Computed values

We ran r2SCAN on Nb on the Ti site in TiN in Fm-3m and found that its Bader charge on Nb is 1.91 e, its μ(Nb) is 0 Bohr magnetons and its shortest Nb-N interatomic distance is 2.16 Å.